DFT results

ditantalum silicide (101) surface (No. 140), d_slab = 7.9 Å; GGA-PBEsol (remark: doubtful: it includes the strain energy of another functional's geometry); surface energy γ 2.97 J/m2
vanadium aluminum oxide VAlO3 (No. 148), (0001) face, d_slab = 9.1 Å; r²SCAN; workfunction 3.52 eV
tin zinc oxide Sn3ZnO4 (No. 25), F-on-O substitution (F(O)) (next to 2 Zn), site fraction 1/16; PBE+D3(BJ) (remark: doubtful: the moment doesn't fit the electron count, so bands are partly filled on this k-mesh); theoretical HOMO-LUMO energy gap ΔE_HL 0.000 eV
zirconium germanate (No. 65); r²SCAN; bulk modulus K 230 GPa; vs experimental value: ZrGeO4 (I41/a): bulk modulus = 238 GPa